First-principles data

GGA-PBE run on NbOS, 2D sheet, isotropic in-plane strain of +1.2% (remark: doubtful) finished: vacuum work function = 6.01 eV
GGA-PBEsol run on ordered NiSe0.5Te0.5, 2D sheet (remark: doubtful) finished: vacuum work function = 4.93 eV
GGA-PBEsol run on ZrSeTe, 2D sheet finished: vacuum work function = 4.97 eV
BLYP run on InSbTe3, 2D sheet finished: vacuum work function = 4.79 eV
revPBE run on SnNiO2Cl2, 2D sheet, -0.75% uniaxial strain along the shortest lattice vector (remark: doubtful) finished: vacuum work function = 4.87 eV
GGA-PBE run on aluminum antimonide, 2D sheet, +1.5% in-plane uniaxial strain perpendicular to the shortest lattice vector finished: vacuum work function = 4.25 eV
GGA-PBE run on HfVSe4, sheet, +0.5% uniaxial strain along a shortest lattice vector finished: vacuum work function = 5.48 eV
MS2 run on WNbS4, 2D sheet, isotropic in-plane strain of +1.2% finished: vacuum work function = 6.07 eV
GGA-PBEsol run on HfPtS2Te2, sheet (remark: doubtful) finished: vacuum work function = 4.50 eV
revPBE run on AlFeO2Cl2, 2D sheet (remark: not the ground state; doubtful) finished: vacuum work function = 6.17 eV
LDA run on vanadium diselenide, 2D sheet (remark: doubtful) finished: vacuum work function = 5.27 eV
r²SCAN run on PdTa2S6, 2D sheet finished: vacuum work function = 5.54 eV
GGA-PBEsol run on MoTaSe4, 2D sheet, uniaxial strain of +2% in the sheet plane, transverse to the shortest primitive vector, no Poisson relaxation finished: vacuum work function = 5.51 eV
GGA-PBEsol run on iron(II) chromate, 2D sheet finished: vacuum work function = 7.04 eV
GGA-PBEsol run on SnCuO2, sheet finished: vacuum work function = 4.87 eV
rev-vdW-DF2 run on MoHfS4, 2D sheet, isotropic in-plane strain of +0.75% finished: vacuum work function = 6.37 eV
r²SCAN run on silicon, 2D sheet (remark: doubtful) finished: vacuum work function = 4.68 eV
LDA run on zinc thioaluminate, 2D sheet (remark: doubtful) finished: vacuum work function = 6.85 eV
optB88-vdW run on iron(II) sulfide, 2D sheet finished: vacuum work function = 4.90 eV
rSCAN run on TiSSe, 2D sheet (remark: doubtful) finished: vacuum work function = 5.57 eV
GGA-PBE run on SnTiSe4, 2D sheet finished: vacuum work function = 5.78 eV
HSE run on TiSnSSe3, sheet finished: vacuum work function = 5.98 eV
r²SCAN run on WReS3Se, sheet (remark: doubtful) finished: vacuum work function = 4.17 eV
GGA-PBE run on MoS2, sheet finished: vacuum work function = 5.11 eV